DFT results

1. AlSi$_3$C$_3$N (Pm, no. 6), in the unit cell of GaSi$_3$C$_3$N: HSE06 calculated band gap 3.53 eV
2. strontium sulfide (SrS) (R3m, no. 160): PBE0 calculated band gap 4.24 eV; vs lab value: SrS (rock salt, Fm-3m): band gap = 4.3 eV (indirect)
3. Ba$_2$Cu$_2$CoO$_2$S$_2$ (I4/mmm, no. 139), under 3 GPa: PBEsol calculated band gap 0.00 eV
4. MnPtO$_3$ (R$\bar{3}$, no. 148): r2SCAN calculated band gap 1.26 eV